r2SCAN+rVV10 predicts that C9H14N3O10S3Tb (#2) has an n-type DOS effective mass of 8.0 m₀, an effective conduction band density of states (300 K) of 5.7e+20 cm^-3, an energy separation to the next conduction band of 0.00 eV, an effective mass of holes of 9.2 m₀, a hole DOS effective mass of 7.5 m₀ and a valence band effective density of states N_v at room temperature of 5.2e+20 cm^-3.
r2SCAN meta-GGA predicts that AgScS2O8 (#12) has an n-type DOS effective mass of 4.0 m₀, an effective conduction band density of states (300 K) of 2e+20 cm^-3, an energy separation to the next conduction band of 0.21 eV, an effective mass of holes of 5.6 m₀, a hole DOS effective mass of 9.7 m₀ and a valence band effective density of states N_v at room temperature of 7.6e+20 cm^-3.
r2SCAN meta-GGA gives Cr4MnZnSe8 (#216) an n-type DOS effective mass of 1.2 m₀, an effective conduction band density of states (300 K) of 3.3e+19 cm^-3, a CB1–CB2 separation within the CBM spin channel of 0.01 eV, an energy distance to the bottom of the conduction band of opposite spin of 0.17 eV, an effective mass of holes of 2.1 m₀ and a hole DOS effective mass of 2.7 m₀.
r2SCAN meta-GGA predicts that Ta2ScRb3O8 (#164) has an n-type DOS effective mass of 2.3 m₀, an effective conduction band density of states (300 K) of 8.6e+19 cm^-3, an energy separation to the next conduction band of 0.00 eV, an effective mass of holes of 3.3 m₀, a hole DOS effective mass of 8.3 m₀ and a valence band effective density of states N_v at room temperature of 6e+20 cm^-3.
r2SCAN meta-GGA predicts that CaTa2O3(PO4)2 (C2/c) has an n-type DOS effective mass of 4.8 m₀, an effective conduction band density of states (300 K) of 2.7e+20 cm^-3, an energy separation to the next conduction band of 0.00 eV, an effective mass of holes of 4.4 m₀, a hole DOS effective mass of 4.1 m₀ and a valence band effective density of states N_v at room temperature of 2.1e+20 cm^-3.
r2SCAN+rVV10 gives Mg2TeI2 (R-3m) an n-type DOS effective mass of 0.93 m₀, an effective conduction band density of states (300 K) of 2.2e+19 cm^-3, an energy separation to the next conduction band of 1.84 eV, an effective mass of holes of 1.1 m₀, a hole DOS effective mass of 3.1 m₀ and a valence band effective density of states N_v at room temperature of 1.4e+20 cm^-3.
r2SCAN meta-GGA gives AgZn2InS4 (I-42m) an n-type DOS effective mass of 0.18 m₀, an effective conduction band density of states (300 K) of 1.9e+18 cm^-3, an energy separation to the next conduction band of 1.98 eV, an effective mass of holes of 0.85 m₀, a hole DOS effective mass of 1.9 m₀ and a valence band effective density of states N_v at room temperature of 6.7e+19 cm^-3.
r2SCAN meta-GGA gives BaCuAmO5B (#100) an n-type DOS effective mass of 3.4 m₀, an effective conduction band density of states (300 K) of 1.5e+20 cm^-3, a CB1–CB2 separation within the CBM spin channel of 0.66 eV, an effective mass of holes of 21 m₀, a hole DOS effective mass of 15 m₀ and a valence band effective density of states N_v at room temperature of 1.4e+21 cm^-3.